Relaxed structures from a DFT study of Cu on Si's site at the C core of the Frank partial of vacancy type in SiC (P63mc)

They can include metastable forms and reference structures, such as a clean host or a free molecule. Learned potentials proposed many of the starting structures, and made any amorphous part.

The host after the guest has left (360 C and 360 Si atoms), relaxed in r2SCAN:
720
Lattice="15.9459 -19.0004 0.0069 16.0182 19.0004 0.1043 0 0 12.3107" pbc="T T T"
Si 17.696 -13.538 0.031
C 17.714 -11.623 0.038
Si 19.48 -8.425 0.047
Si 12.59 -3.366 0.035
Si 3.518 0.332 0.017
C 3.554 2.27 0.028
Si 21.262 -10.865 0.061
C 21.26 -8.982 0.056
C 19.494 -6.54 0.055
Si 21.248 -5.861 0.063
C 16.057 -4.065 0.061
C 21.267 -3.996 0.077
Si 17.816 -3.439 0.077
C 17.894 -1.566 0.11
C 12.745 -1.538 0.091
Si 11.043 -0.913 0.096
Si 16.155 -0.941 0.103
Si 21.369 -0.913 0.127
C 11.049 0.885 0.129
C 16.127 0.925 0.129
Si 14.389 1.539 0.119
C 8.962 2.838 0.102
Si 5.355 2.982 0.071
C 14.286 3.399 0.105
C 19.487 3.421 0.124
Si 10.722 3.729 0.101
Si 21.243 3.989 0.125
Si 16.027 4.052 0.109
C 5.351 4.926 0.064
C 10.679 5.589 0.088
Si 7.103 5.758 0.076
C 21.27 5.849 0.091
C 16.006 5.926 0.094
Si 12.453 6.365 0.089
Si 17.768 6.573 0.093
C 7.125 7.662 0.067
C 12.469 8.245 0.078
Si 10.662 8.677 0.073
Si 9.24 0.991 0.174
Si 19.539 1.551 0.182
C 21.274 0.916 0.272
C 8.064 -3.406 1.323
C 25.256 0.461 1.347
Si 8.013 -5.273 1.422
C 16.757 -16.741 1.533
C 13.225 -14.041 1.52
Si 15.021 -13.485 1.543
C 9.73 -11.111 1.51
Si 13.287 -10.831 1.536
C 13.279 -8.943 1.54
C 7.953 -8.406 1.483
Si 11.528 -8.171 1.517
C 11.551 -6.295 1.516
C 6.19 -5.677 1.474
Si 9.87 -3.081 1.517
C 2.645 -2.882 1.477
Si 4.486 -2.272 1.469
Si 24.236 -1.105 1.531
Si 0.749 0.332 1.503
Si 27.178 0.528 1.494
C 18.599 -14.175 1.574
Si 20.379 -13.468 1.598
C 15.042 -11.57 1.555
C 20.393 -11.554 1.597
Si 18.601 -10.977 1.581
C 18.604 -9.083 1.582
C 23.932 -8.745 1.6
Si 16.837 -8.453 1.569
Si 22.127 -8.297 1.597
C 16.861 -6.567 1.578
C 22.13 -6.431 1.601
Si 13.364 -5.852 1.552
Si 18.624 -5.934 1.595
Si 23.877 -5.709 1.594
C 18.665 -4.062 1.613
C 13.435 -4.003 1.576
C 23.854 -3.889 1.589
Si 15.212 -3.428 1.601
Si 20.412 -3.402 1.621
Si 25.507 -2.977 1.588
C 29.113 -2.936 1.576
C 15.308 -1.563 1.637
C 10.05 -1.243 1.644
Si 13.583 -0.935 1.635
C 4.421 -0.317 1.563
C 30.868 -0.304 1.582
C 6.292 2.399 1.618
C 27.355 2.517 1.577
Si 2.632 2.903 1.558
Si 29.175 3.025 1.604
Si 8.013 3.312 1.635
C 11.666 3.299 1.643
Si 23.87 3.797 1.57
Si 13.402 3.978 1.642
C 8.019 5.217 1.62
C 23.927 5.641 1.583
C 13.365 5.829 1.63
C 18.636 5.931 1.635
Si 25.748 5.995 1.602
Si 9.77 6.09 1.624
Si 15.122 6.532 1.631
Si 20.412 6.509 1.628
C 9.798 7.974 1.613
Si 7.984 8.379 1.604
C 15.124 8.419 1.617
C 20.418 8.391 1.61
Si 23.993 8.711 1.597
Si 13.331 8.936 1.614
Si 18.66 9.083 1.613
C 13.325 10.837 1.6
C 18.653 10.984 1.601
Si 11.518 11.295 1.596
Si 22.213 11.413 1.594
Si 16.869 11.639 1.6
C 11.504 13.21 1.586
C 16.857 13.563 1.589
Si 13.226 14.086 1.583
Si 18.66 14.19 1.587
Si 14.972 16.756 1.578
C 20.505 -1.543 1.658
Si 18.747 -0.937 1.655
C 8.837 -0.212 1.698
C 13.568 0.91 1.659
C 18.697 0.927 1.708
Si 11.825 1.482 1.667
Si 16.96 1.559 1.673
C 16.89 3.435 1.65
C 22.085 3.358 1.669
Si 18.637 4.056 1.658
C 7.494 -0.749 1.861
Si 22.165 1.514 1.852
Si 6.112 0.477 2.017
Si 7.257 -2.542 2.791
Si 24.473 1.273 2.83
C 14.025 -16.691 3.04
Si 8.862 -7.88 3.021
C 8.868 -5.997 2.985
Si 10.692 -5.611 3.049
Si 5.348 -4.931 3.012
C 5.391 -2.965 2.986
C 1.659 -0.313 3.048
Si 15.854 -16.09 3.069
C 15.901 -14.165 3.084
Si 17.697 -13.539 3.109
Si 12.375 -13.304 3.058
C 17.715 -11.623 3.116
C 12.384 -11.394 3.071
Si 15.941 -10.966 3.098
Si 21.262 -10.866 3.139
Si 10.639 -10.585 3.052
C 15.945 -9.074 3.102
C 21.26 -8.983 3.134
C 10.614 -8.701 3.051
Si 14.19 -8.376 3.085
Si 19.48 -8.425 3.125
Si 24.806 -8.04 3.139
C 14.219 -6.501 3.092
C 19.494 -6.54 3.133
C 24.81 -6.17 3.133
Si 16 -5.934 3.116
Si 21.248 -5.861 3.141
Si 26.531 -5.27 3.131
C 16.057 -4.065 3.138
C 10.761 -3.752 3.067
Si 12.589 -3.367 3.114
Si 23.003 -3.315 3.126
C 26.5 -3.342 3.126
Si 28.162 -2.336 3.109
C 23.165 -1.419 3.1
C 28.05 -0.273 3.06
Si 3.468 0.323 3.09
Si 29.943 0.355 3.113
C 3.549 2.27 3.104
Si 5.347 3.017 3.148
C 24.689 3.09 3.091
Si 26.535 3.32 3.122
C 5.349 4.941 3.137
C 26.595 5.24 3.141
Si 23.069 6.324 3.131
C 7.125 7.663 3.144
C 23.075 8.194 3.135
Si 21.324 8.956 3.145
C 10.669 10.558 3.137
C 21.314 10.846 3.136
C 15.982 10.983 3.141
Si 14.183 11.551 3.137
Si 19.553 11.598 3.138
C 14.157 13.492 3.124
C 19.554 13.523 3.127
Si 15.94 14.191 3.126
C 15.905 16.119 3.118
Si 17.729 16.759 3.125
C 21.267 -3.996 3.154
Si 17.816 -3.439 3.155
C 17.894 -1.566 3.187
C 12.741 -1.538 3.173
Si 11.038 -0.917 3.182
Si 16.156 -0.941 3.18
Si 21.368 -0.913 3.204
C 11.036 0.881 3.212
C 16.129 0.925 3.206
Si 14.392 1.539 3.196
C 8.957 2.833 3.179
C 14.287 3.4 3.183
C 19.487 3.421 3.201
Si 10.721 3.728 3.179
Si 21.243 3.989 3.203
Si 16.027 4.053 3.186
C 10.678 5.588 3.166
Si 7.105 5.761 3.154
C 21.27 5.849 3.169
C 16.006 5.926 3.172
Si 12.453 6.365 3.167
Si 17.768 6.573 3.171
C 12.469 8.244 3.155
C 17.77 8.466 3.155
Si 10.662 8.677 3.15
Si 15.995 9.079 3.154
Si 9.224 0.979 3.256
Si 19.539 1.551 3.259
C 21.274 0.916 3.35
C 8.057 -3.387 4.412
Si 6.112 0.448 4.434
C 25.256 0.461 4.425
Si 8.011 -5.266 4.502
Si 4.479 -2.274 4.549
C 16.758 -16.742 4.612
C 13.225 -14.041 4.597
Si 15.021 -13.485 4.62
C 15.042 -11.57 4.632
C 9.73 -11.112 4.588
Si 13.287 -10.831 4.614
C 13.279 -8.943 4.618
Si 16.837 -8.453 4.646
C 7.952 -8.407 4.561
Si 11.529 -8.171 4.595
C 11.551 -6.295 4.593
Si 13.365 -5.852 4.629
C 6.191 -5.675 4.553
Si 9.865 -3.077 4.599
C 2.641 -2.887 4.553
Si 24.236 -1.105 4.609
C 4.377 -0.328 4.633
Si 0.754 0.333 4.589
Si 27.178 0.528 4.571
Si 2.633 2.903 4.639
Si 23.87 3.797 4.648
C 18.6 -14.176 4.653
Si 20.381 -13.471 4.682
C 20.394 -11.555 4.677
Si 18.602 -10.978 4.659
C 18.604 -9.084 4.66
C 23.932 -8.745 4.678
Si 22.127 -8.297 4.675
C 16.861 -6.567 4.656
C 22.13 -6.431 4.678
Si 18.624 -5.934 4.672
Si 23.877 -5.709 4.672
C 18.665 -4.062 4.691
C 13.436 -4.004 4.653
C 23.854 -3.889 4.667
Si 15.212 -3.429 4.678
Si 20.412 -3.402 4.699
Si 25.507 -2.977 4.666
C 29.113 -2.936 4.654
C 15.311 -1.563 4.714
C 20.504 -1.543 4.736
C 10.025 -1.239 4.729
Si 13.587 -0.935 4.712
Si 18.747 -0.937 4.733
C 30.871 -0.304 4.663
C 13.57 0.911 4.733
Si 11.828 1.483 4.742
C 6.28 2.416 4.699
C 27.355 2.517 4.655
Si 29.175 3.025 4.682
Si 8.007 3.31 4.713
C 11.666 3.3 4.719
C 16.89 3.435 4.728
C 22.085 3.358 4.747
Si 13.402 3.978 4.719
Si 18.637 4.056 4.735
C 8.019 5.217 4.697
C 23.927 5.641 4.66
C 13.365 5.83 4.708
C 18.636 5.931 4.713
Si 25.748 5.995 4.68
Si 9.769 6.09 4.702
Si 15.122 6.532 4.708
Si 20.412 6.509 4.705
C 9.798 7.975 4.691
Si 7.984 8.378 4.683
C 15.125 8.419 4.695
C 20.418 8.391 4.688
Si 23.993 8.71 4.675
Si 13.331 8.936 4.692
Si 18.66 9.083 4.691
C 13.325 10.837 4.678
C 18.652 10.984 4.679
Si 11.518 11.295 4.674
Si 22.214 11.414 4.673
Si 16.869 11.638 4.678
C 11.505 13.21 4.664
C 16.856 13.561 4.667
Si 13.226 14.086 4.66
Si 18.658 14.188 4.665
Si 14.973 16.756 4.656
C 8.791 -0.208 4.817
C 18.697 0.927 4.786
Si 16.96 1.559 4.751
Si 22.165 1.514 4.929
C 7.432 -0.726 5.073
Si 7.238 -2.49 5.881
Si 24.473 1.273 5.908
C 14.024 -16.691 6.117
Si 15.853 -16.09 6.147
Si 12.375 -13.304 6.135
C 12.384 -11.394 6.149
Si 10.639 -10.585 6.13
C 10.614 -8.701 6.129
Si 8.863 -7.88 6.097
C 8.868 -5.998 6.06
Si 10.693 -5.612 6.126
Si 5.348 -4.926 6.09
C 10.763 -3.754 6.142
C 5.385 -2.964 6.066
C 1.683 -0.309 6.132
C 28.049 -0.273 6.137
C 15.901 -14.165 6.162
Si 17.696 -13.539 6.187
C 17.714 -11.623 6.194
Si 15.941 -10.966 6.176
Si 21.262 -10.865 6.217
C 15.945 -9.074 6.18
C 21.26 -8.982 6.211
Si 14.189 -8.376 6.162
Si 19.48 -8.425 6.203
Si 24.806 -8.04 6.216
C 14.219 -6.501 6.17
C 19.494 -6.54 6.211
C 24.81 -6.17 6.211
Si 16 -5.934 6.194
Si 21.248 -5.861 6.219
Si 26.531 -5.27 6.209
C 16.057 -4.065 6.216
C 21.267 -3.996 6.232
Si 12.59 -3.367 6.19
Si 17.816 -3.439 6.233
Si 23.003 -3.315 6.204
C 26.5 -3.342 6.204
Si 28.161 -2.336 6.187
C 12.745 -1.538 6.246
C 23.165 -1.419 6.178
Si 3.518 0.332 6.172
Si 29.941 0.355 6.19
C 3.554 2.269 6.183
Si 5.355 2.982 6.227
C 24.689 3.09 6.169
Si 26.535 3.32 6.199
C 5.351 4.926 6.219
C 26.595 5.239 6.219
C 10.679 5.589 6.243
Si 7.103 5.758 6.232
C 21.27 5.849 6.247
C 16.006 5.926 6.25
Si 23.069 6.324 6.209
Si 12.453 6.365 6.244
Si 17.768 6.573 6.249
C 7.125 7.662 6.222
C 12.469 8.245 6.233
C 23.075 8.194 6.212
C 17.77 8.466 6.233
Si 10.662 8.677 6.228
Si 21.324 8.956 6.223
Si 15.995 9.079 6.232
C 10.669 10.558 6.214
C 21.313 10.846 6.213
C 15.982 10.983 6.219
Si 14.183 11.551 6.214
Si 19.553 11.599 6.215
C 14.157 13.493 6.202
C 19.554 13.524 6.205
Si 15.941 14.192 6.204
C 15.908 16.121 6.196
Si 17.734 16.763 6.204
C 17.894 -1.566 6.265
Si 11.043 -0.913 6.251
Si 16.155 -0.941 6.258
Si 21.369 -0.913 6.282
C 11.049 0.885 6.284
C 16.127 0.925 6.284
Si 9.24 0.992 6.33
Si 14.389 1.539 6.274
Si 19.539 1.551 6.337
C 8.961 2.838 6.257
C 14.286 3.399 6.26
C 19.487 3.421 6.279
Si 10.722 3.729 6.256
Si 21.243 3.989 6.28
Si 16.027 4.052 6.264
C 21.274 0.916 6.428
C 8.064 -3.406 7.478
C 25.256 0.461 7.503
C 7.953 -8.406 7.639
C 6.191 -5.677 7.63
Si 8.013 -5.273 7.578
C 2.645 -2.882 7.632
Si 4.485 -2.272 7.624
Si 27.178 0.528 7.649
C 16.757 -16.741 7.689
C 18.599 -14.175 7.73
C 13.225 -14.041 7.675
Si 15.021 -13.485 7.698
C 15.042 -11.57 7.71
C 9.73 -11.112 7.666
Si 18.601 -10.977 7.736
Si 13.287 -10.831 7.692
C 18.604 -9.083 7.737
C 13.279 -8.943 7.695
Si 16.837 -8.453 7.724
Si 11.528 -8.171 7.673
C 16.861 -6.567 7.734
C 11.551 -6.295 7.671
Si 13.364 -5.852 7.707
Si 18.624 -5.934 7.75
Si 23.877 -5.709 7.75
C 13.435 -4.003 7.731
C 23.855 -3.889 7.745
Si 9.87 -3.081 7.672
Si 25.507 -2.977 7.744
C 29.113 -2.936 7.731
Si 24.236 -1.105 7.686
C 4.421 -0.317 7.718
C 30.868 -0.304 7.737
Si 0.749 0.332 7.659
C 27.355 2.517 7.733
Si 2.632 2.903 7.713
Si 23.87 3.797 7.726
C 23.927 5.64 7.738
Si 22.213 11.413 7.75
C 11.504 13.21 7.742
C 16.857 13.563 7.744
Si 13.226 14.086 7.738
Si 18.66 14.19 7.743
Si 14.972 16.756 7.733
Si 20.379 -13.468 7.753
C 20.393 -11.554 7.753
C 23.932 -8.745 7.755
Si 22.127 -8.297 7.752
C 22.13 -6.431 7.756
C 18.665 -4.062 7.768
Si 15.212 -3.428 7.756
Si 20.412 -3.402 7.777
C 15.308 -1.563 7.792
C 20.505 -1.543 7.813
C 10.05 -1.243 7.799
Si 13.583 -0.935 7.79
Si 18.747 -0.937 7.81
C 13.568 0.91 7.814
Si 11.825 1.482 7.822
Si 16.96 1.559 7.828
C 6.292 2.399 7.773
Si 29.175 3.025 7.76
Si 8.013 3.312 7.79
C 11.666 3.299 7.799
C 16.89 3.435 7.806
C 22.085 3.358 7.825
Si 13.402 3.978 7.797
Si 18.637 4.056 7.813
C 8.019 5.217 7.775
C 13.365 5.829 7.785
C 18.636 5.931 7.791
Si 25.748 5.995 7.758
Si 9.77 6.09 7.78
Si 15.122 6.532 7.786
Si 20.412 6.509 7.783
C 9.798 7.974 7.769
Si 7.984 8.378 7.76
C 15.124 8.419 7.773
C 20.418 8.391 7.766
Si 23.993 8.711 7.752
Si 13.331 8.936 7.769
Si 18.66 9.083 7.769
C 13.325 10.837 7.756
C 18.653 10.984 7.757
Si 11.518 11.295 7.751
Si 16.869 11.639 7.755
C 8.837 -0.211 7.853
C 18.697 0.927 7.863
C 7.493 -0.749 8.014
Si 22.165 1.514 8.007
Si 6.112 0.477 8.172
Si 7.257 -2.541 8.946
Si 24.473 1.273 8.986
C 8.868 -5.997 9.14
C 5.391 -2.965 9.141
C 14.025 -16.691 9.195
Si 15.854 -16.09 9.224
C 15.901 -14.165 9.24
Si 12.375 -13.304 9.213
C 12.384 -11.394 9.226
Si 10.639 -10.585 9.208
C 10.614 -8.701 9.207
Si 14.19 -8.376 9.24
Si 8.862 -7.88 9.176
C 14.219 -6.501 9.248
Si 10.692 -5.611 9.205
Si 5.348 -4.931 9.168
C 10.761 -3.752 9.222
C 1.659 -0.313 9.203
C 28.05 -0.273 9.215
Si 3.468 0.323 9.246
C 24.689 3.09 9.246
Si 17.697 -13.539 9.265
C 17.715 -11.623 9.271
Si 15.941 -10.966 9.253
Si 21.262 -10.866 9.294
C 15.945 -9.074 9.258
C 21.26 -8.983 9.289
Si 19.48 -8.425 9.28
Si 24.806 -8.04 9.294
C 19.494 -6.54 9.288
C 24.81 -6.17 9.288
Si 16 -5.934 9.272
Si 21.248 -5.861 9.296
Si 26.531 -5.27 9.287
C 16.057 -4.065 9.293
C 21.267 -3.996 9.31
Si 12.589 -3.367 9.269
Si 17.816 -3.439 9.31
Si 23.003 -3.315 9.282
C 26.5 -3.341 9.281
Si 28.162 -2.336 9.265
C 17.894 -1.566 9.343
C 12.741 -1.538 9.328
C 23.165 -1.419 9.255
Si 11.038 -0.917 9.337
Si 16.156 -0.941 9.335
Si 29.943 0.355 9.268
C 3.549 2.27 9.259
C 8.957 2.833 9.334
Si 5.347 3.017 9.303
Si 26.535 3.32 9.277
C 14.287 3.4 9.338
Si 10.721 3.728 9.334
Si 16.027 4.053 9.341
C 5.349 4.941 9.293
C 26.595 5.24 9.297
C 10.678 5.588 9.321
Si 7.105 5.761 9.309
C 21.27 5.849 9.324
C 16.006 5.926 9.327
Si 23.069 6.324 9.286
Si 12.453 6.365 9.322
Si 17.768 6.573 9.326
C 7.125 7.663 9.299
C 12.469 8.244 9.311
C 23.075 8.194 9.29
C 17.77 8.466 9.31
Si 10.662 8.677 9.306
Si 21.324 8.956 9.301
Si 15.995 9.079 9.309
C 10.669 10.558 9.292
C 21.314 10.846 9.291
C 15.982 10.983 9.296
Si 14.183 11.551 9.292
Si 19.553 11.598 9.293
C 14.157 13.492 9.279
C 19.554 13.523 9.282
Si 15.94 14.191 9.281
C 15.905 16.119 9.274
Si 17.729 16.759 9.28
Si 21.368 -0.913 9.36
C 11.036 0.881 9.367
C 16.129 0.925 9.362
Si 9.224 0.978 9.411
Si 14.392 1.539 9.351
Si 19.539 1.551 9.415
C 19.487 3.421 9.357
Si 21.243 3.989 9.358
C 21.274 0.916 9.505
C 8.057 -3.387 10.567
Si 6.112 0.448 10.589
C 25.256 0.461 10.58
C 9.73 -11.112 10.743
C 7.952 -8.407 10.716
Si 11.529 -8.171 10.75
C 11.551 -6.295 10.748
C 6.191 -5.675 10.708
Si 8.011 -5.266 10.657
C 2.641 -2.887 10.708
Si 4.479 -2.274 10.704
Si 0.754 0.333 10.744
Si 27.178 0.528 10.727
C 16.758 -16.742 10.768
C 18.6 -14.176 10.808
C 13.225 -14.041 10.753
Si 15.021 -13.485 10.776
Si 20.381 -13.471 10.837
C 15.042 -11.57 10.787
C 20.394 -11.555 10.832
Si 18.602 -10.978 10.814
Si 13.287 -10.831 10.769
C 18.604 -9.084 10.815
C 13.279 -8.943 10.773
C 23.932 -8.745 10.833
Si 16.837 -8.453 10.802
Si 22.127 -8.297 10.83
C 16.861 -6.567 10.811
C 22.13 -6.431 10.834
Si 13.365 -5.852 10.784
Si 18.624 -5.934 10.828
Si 23.877 -5.709 10.827
C 18.665 -4.062 10.846
C 13.436 -4.004 10.809
C 23.854 -3.889 10.822
Si 15.212 -3.429 10.833
Si 9.865 -3.077 10.754
Si 25.507 -2.977 10.821
C 29.113 -2.936 10.809
Si 24.236 -1.105 10.764
C 4.377 -0.328 10.788
C 30.871 -0.304 10.818
C 27.355 2.517 10.81
Si 2.633 2.903 10.795
Si 29.175 3.025 10.837
Si 23.87 3.797 10.803
C 23.927 5.641 10.816
Si 25.748 5.995 10.835
C 9.798 7.975 10.846
Si 7.984 8.378 10.838
C 20.418 8.391 10.843
Si 23.993 8.71 10.83
Si 13.331 8.936 10.847
Si 18.66 9.083 10.846
C 13.325 10.837 10.833
C 18.652 10.984 10.834
Si 11.518 11.295 10.829
Si 22.214 11.414 10.828
Si 16.869 11.638 10.833
C 11.505 13.21 10.819
C 16.856 13.561 10.822
Si 13.226 14.086 10.816
Si 18.658 14.188 10.82
Si 14.973 16.756 10.812
Si 20.412 -3.402 10.855
C 15.311 -1.563 10.869
C 20.505 -1.543 10.891
C 10.025 -1.239 10.884
Si 13.587 -0.935 10.867
Si 18.747 -0.937 10.888
C 13.57 0.911 10.888
C 18.697 0.927 10.941
Si 11.828 1.483 10.898
Si 16.96 1.559 10.906
C 6.28 2.416 10.855
Si 8.007 3.31 10.868
C 11.666 3.299 10.875
C 16.89 3.435 10.884
C 22.085 3.358 10.902
Si 13.402 3.978 10.874
Si 18.637 4.056 10.891
C 8.019 5.217 10.852
C 13.365 5.83 10.863
C 18.636 5.931 10.869
Si 9.769 6.09 10.857
Si 15.122 6.532 10.863
Si 20.412 6.509 10.861
C 15.125 8.419 10.85
C 8.791 -0.207 10.973
Si 22.165 1.514 11.085
C 7.432 -0.727 11.228
Si 7.238 -2.49 12.035
Si 24.473 1.273 12.063
C 8.868 -5.997 12.215
Si 5.348 -4.926 12.246
C 5.385 -2.964 12.222
C 14.024 -16.691 12.273
Si 15.853 -16.09 12.302
C 15.901 -14.165 12.317
Si 12.375 -13.304 12.291
C 12.384 -11.394 12.304
Si 15.94 -10.966 12.331
Si 10.639 -10.585 12.285
C 15.945 -9.074 12.335
C 10.614 -8.701 12.284
Si 14.189 -8.376 12.318
Si 8.863 -7.88 12.252
C 14.219 -6.501 12.325
Si 16 -5.934 12.35
Si 10.693 -5.612 12.281
C 10.763 -3.754 12.298
Si 28.161 -2.336 12.342
C 23.165 -1.419 12.333
C 1.683 -0.309 12.287
C 28.049 -0.273 12.292
Si 29.941 0.355 12.345
C 24.689 3.09 12.324
Si 24.806 -8.04 12.371
C 24.81 -6.17 12.366
Si 26.531 -5.27 12.364
Si 23.003 -3.315 12.359
C 26.5 -3.341 12.359
Si 26.535 3.32 12.355
C 26.595 5.239 12.374
Si 23.069 6.324 12.364
C 23.075 8.194 12.368
C 17.77 8.466 12.388
Si 21.324 8.956 12.378
Si 15.995 9.079 12.387
C 10.669 10.558 12.37
C 21.313 10.846 12.369
C 15.982 10.983 12.374
Si 14.183 11.551 12.37
Si 19.553 11.599 12.371
C 14.157 13.493 12.357
C 19.554 13.524 12.36
Si 15.941 14.192 12.359
C 15.908 16.121 12.352
Si 17.734 16.763 12.359
